{"formula": "MoPt2-type VNi2", "case": "600 K", "xc": "r2SCAN meta-GGA", "size of cubic forces relative to harmonic forces in per cent for classical thermal motion": 20, "percentage contribution of four-phonon processes to the scattering of heat-carrying phonons": 18, "percentage of κ_lat carried by phonon coherences": 1}
{"formula": "SrAl2Se4", "sg": "Cccm", "case": "600 K", "xc": "r2SCAN+rVV10", "size of cubic forces relative to harmonic forces in per cent for classical thermal motion": 24, "percentage contribution of four-phonon processes to the scattering of heat-carrying phonons": 13, "percentage of κ_lat carried by phonon coherences": 12}
{"formula": "Nd3AgSiS7", "sg": "P6_3", "case": "300 K", "xc": "r2SCAN meta-GGA", "size of cubic forces relative to harmonic forces in per cent for classical thermal motion": 17, "percentage contribution of four-phonon processes to the scattering of heat-carrying phonons": 7, "percentage of κ_lat carried by phonon coherences": 9}
{"formula": "CaBiO(PO4)", "sg": "P-1", "case": "300 K", "xc": "r2SCAN meta-GGA", "size of cubic forces relative to harmonic forces in per cent for classical thermal motion": 13, "percentage contribution of four-phonon processes to the scattering of heat-carrying phonons": 12, "percentage of κ_lat carried by phonon coherences": 11}
{"formula": "Gd3ScO6", "sg": "R-3", "case": "at 300 K", "xc": "r2SCAN meta-GGA", "size of cubic forces relative to harmonic forces in per cent for classical thermal motion": 14, "percentage contribution of four-phonon processes to the scattering of heat-carrying phonons": 2, "percentage of κ_lat carried by phonon coherences": 4}
{"formula": "Cs2CuF4", "sg": "Cmce", "case": "300 K", "xc": "r2SCAN meta-GGA", "size of cubic forces relative to harmonic forces in per cent for classical thermal motion": 26, "percentage contribution of four-phonon processes to the scattering of heat-carrying phonons": 17, "percentage of κ_lat carried by phonon coherences": 11}
{"formula": "scandium vanadate", "sg": "Cmcm", "case": "300 K", "xc": "r2SCAN meta-GGA", "size of cubic forces relative to harmonic forces in per cent for classical thermal motion": 14, "percentage contribution of four-phonon processes to the scattering of heat-carrying phonons": 7, "percentage of κ_lat carried by phonon coherences": 3}
{"formula": "La4Ga6O15", "sg": "Ima2", "case": "300 K", "xc": "r2SCAN meta-GGA", "size of cubic forces relative to harmonic forces in per cent for classical thermal motion": 16, "percentage contribution of four-phonon processes to the scattering of heat-carrying phonons": 32, "percentage of κ_lat carried by phonon coherences": 57}
{"formula": "Ba2GaAsO", "sg": "P2_1/m", "case": "600 K", "xc": "r2SCAN+rVV10", "size of cubic forces relative to harmonic forces in per cent for classical thermal motion": 29, "percentage contribution of four-phonon processes to the scattering of heat-carrying phonons": 19, "percentage of κ_lat carried by phonon coherences": 20}
{"formula": "HfGeS3", "sg": "Pnma", "case": "600 K", "xc": "r2SCAN+rVV10", "size of cubic forces relative to harmonic forces in per cent for classical thermal motion": 24, "percentage contribution of four-phonon processes to the scattering of heat-carrying phonons": 16, "percentage of κ_lat carried by phonon coherences": 11}
{"formula": "PdAuTeO6", "sg": "C2/c", "case": "600 K", "xc": "r2SCAN meta-GGA", "size of cubic forces relative to harmonic forces in per cent for classical thermal motion": 21, "percentage contribution of four-phonon processes to the scattering of heat-carrying phonons": 8, "percentage of κ_lat carried by phonon coherences": 7}
{"formula": "MgBeSi2P4", "sg": "I-4", "case": "at 300 K", "xc": "r2SCAN meta-GGA", "size of cubic forces relative to harmonic forces in per cent for classical thermal motion": 15, "percentage contribution of four-phonon processes to the scattering of heat-carrying phonons": 6, "percentage of κ_lat carried by phonon coherences": 0.00}
{"formula": "RbMgP", "sg": "P4/nmm", "case": "600 K", "xc": "r2SCAN+rVV10", "size of cubic forces relative to harmonic forces in per cent for classical thermal motion": 26, "percentage contribution of four-phonon processes to the scattering of heat-carrying phonons": 15, "percentage of κ_lat carried by phonon coherences": 6}
{"formula": "Sr2VO4Cl", "sg": "Pbcm", "case": "at 300 K", "xc": "r2SCAN meta-GGA", "size of cubic forces relative to harmonic forces in per cent for classical thermal motion": 16, "percentage contribution of four-phonon processes to the scattering of heat-carrying phonons": 8, "percentage of κ_lat carried by phonon coherences": 17}
{"formula": "Cu2SiSeS2", "sg": "Imm2", "case": "at 300 K", "xc": "r2SCAN meta-GGA", "size of cubic forces relative to harmonic forces in per cent for classical thermal motion": 20, "percentage contribution of four-phonon processes to the scattering of heat-carrying phonons": 14, "percentage of κ_lat carried by phonon coherences": 2}
{"formula": "ScSeS", "sg": "C2/m", "case": "300 K", "xc": "r2SCAN meta-GGA", "size of cubic forces relative to harmonic forces in per cent for classical thermal motion": 19, "percentage contribution of four-phonon processes to the scattering of heat-carrying phonons": 10, "percentage of κ_lat carried by phonon coherences": 2}
{"formula": "ordered Mg0.25Hg0.25Zn0.5Se", "sg": "I-42m", "case": "300 K", "xc": "r2SCAN+rVV10", "size of cubic forces relative to harmonic forces in per cent for classical thermal motion": 23, "percentage contribution of four-phonon processes to the scattering of heat-carrying phonons": 25, "percentage of κ_lat carried by phonon coherences": 4}
{"formula": "YTiSbO6", "sg": "P-31c", "case": "300 K", "xc": "r2SCAN meta-GGA", "size of cubic forces relative to harmonic forces in per cent for classical thermal motion": 14, "percentage contribution of four-phonon processes to the scattering of heat-carrying phonons": 3, "percentage of κ_lat carried by phonon coherences": 5}
{"formula": "LaPaN2Te", "sg": "I4mm", "case": "600 K", "xc": "r2SCAN meta-GGA", "size of cubic forces relative to harmonic forces in per cent for classical thermal motion": 18, "percentage contribution of four-phonon processes to the scattering of heat-carrying phonons": 17, "percentage of κ_lat carried by phonon coherences": 4}
{"formula": "Ca3VN3", "sg": "Cmcm", "case": "300 K", "xc": "r2SCAN meta-GGA", "size of cubic forces relative to harmonic forces in per cent for classical thermal motion": 15, "percentage contribution of four-phonon processes to the scattering of heat-carrying phonons": 11, "percentage of κ_lat carried by phonon coherences": 5}
{"formula": "NaCl-type scandium monosulfide", "case": "300 K", "xc": "r2SCAN meta-GGA", "size of cubic forces relative to harmonic forces in per cent for classical thermal motion": 18, "percentage contribution of four-phonon processes to the scattering of heat-carrying phonons": 41, "percentage of κ_lat carried by phonon coherences": 0.00}
{"formula": "AgIn5S8", "sg": "P-42m", "case": "at 300 K", "xc": "r2SCAN+rVV10", "size of cubic forces relative to harmonic forces in per cent for classical thermal motion": 20, "percentage contribution of four-phonon processes to the scattering of heat-carrying phonons": 21, "percentage of κ_lat carried by phonon coherences": 6}
{"formula": "ZnAlAsS", "sg": "R3m", "case": "600 K", "xc": "r2SCAN meta-GGA", "size of cubic forces relative to harmonic forces in per cent for classical thermal motion": 24, "percentage contribution of four-phonon processes to the scattering of heat-carrying phonons": 20, "percentage of κ_lat carried by phonon coherences": 2}
{"formula": "CrSbSe3", "sg": "Pnma", "case": "at 600 K", "xc": "r2SCAN+rVV10", "size of cubic forces relative to harmonic forces in per cent for classical thermal motion": 25, "percentage contribution of four-phonon processes to the scattering of heat-carrying phonons": 20, "percentage of κ_lat carried by phonon coherences": 12}